Q: What does r2SCAN+SOC give for F(O) in barium ruthenate (space group P6_3mc) (16.7% F-doped)?
A: The N(E) within ~0.4 eV of E_F is 0.472 states/eV per atom.

Task: estimate the r2SCAN+rVV10 result for VCo2Pt (space group P4/mmm) (remark: doubtful).
Answer: N(E) within ~0.4 eV of E_F 0.688 states/eV per atom, spin polarization near the Fermi level -76.39 % and largest atomic spin magnetic moment 1.621 μ_B